a near-interface Ge DB (three Ge back bonds) with extra Cl in HfO₂/Ge(001) (0.4 Å deep in Ge, interface 1, top HfO₂/Ge(001) interface) was studied in HISS (remark: one site in one model; one charge is only metastable; a lower structure may be missing; the passivant also bonds to other atoms; the same calculation in HSE06 missed its lab check), where its +2/0 trap level above the germanium valence band edge equals -0.33 eV.
Within HISS, interstitial hydrogen near the Al₂O₃/Ge(001) heterointerface (7.0 Å into the Ge from interface 2, lower (001) face of Ge against Al₂O₃, bonded to 2 Ge at charge +1 and to 1 Ge at charge -1) (remark: one site in one model; the same calculation in HSE06 missed its lab check) is found to have a +1/-1 trap level above the germanium valence band edge of 0.55 eV.
Within HISS, a germanium vacancy close to the Ge(001)/GeO₂ interface (3.5 Å deep on the Ge side of interface 1, 4 Ge bonds at the site) (remark: one site in one model; one charge is only metastable; the same calculation in HSE06 missed its lab check) is found to have a -3/-4 trap level above the germanium valence band edge of 1.30 eV.
Within HISS, a germanium vacancy close to the Ge(001)/SiO₂ interface (4.9 Å deep on the Ge side of interface 1, 4 Ge bonds at the site) (remark: one site in one model; one charge is only metastable; a nearby site is lower; a lower state of another sort isn't counted; not converged with the cell's size; the same calculation in HSE06 missed its lab check) is found to have a -3/-4 trap level above the germanium valence band edge of 1.26 eV.